Computed values

| compound | space group | system | theory | E$_{CBM}$ − E$_{VBM}$ of the bands used (HSE06+SOC) [eV] |
|---|---|---|---|---|
| tetradymite-type Sb$_{2}$Te$_{2}$S | - | temperature: 600, bands: hse06, carriers: holes, doping: 19 | r2SCAN's bands fitted to HSE06's (with spin-orbit coupling) | 0.36 |
| HgBeSe$_{2}$ | #122 | temperature: 300, bands: hse06, carriers: electrons, doping: 19 | r2SCAN's bands fitted to HSE06's (with spin-orbit coupling) | 1.79 |
| B4 MgSe | - | - | r2SCAN's bands fitted to HSE06's (with spin-orbit coupling) | 3.56 |
| Sr4SnN4 | P-1 | - | r2SCAN's bands fitted to HSE06's (with spin-orbit coupling) | 1.67 |